NiCl2(10-14), reaction Ni(NH2)2* → Ni vacancy + Ni(NH2)2(g) at a top Ni atom (originally bonded to 5 Cl), cell area 1.44 nm²
functional: RPBE//r2SCAN+rVV10
remark: not checked against measurements; another spin state is close in energy; its electronic state is in doubt
energy to desorb the etch product: 1.81 eV

bare (110)-oriented W, band of the Ru-C stretch of C bonded to O, Ru and two W (mixed with the symmetric W-C stretch of C bonded to O, Ru and two W; the higher in wavenumber of 2 such; one mode per cell) at the reacting site after the step Ru(dmbd)(CO)3 → Ru(dmbd)(CO)2* + CO* (dmbd = 2,3-dimethylbutadiene), simulation cell of 1.1 nm²
functional: DFT (PBEsol)
remark: not checked against measurements; the product may have lower forms
IR intensity per cell with the field normal to the surface: 0.1 km/mol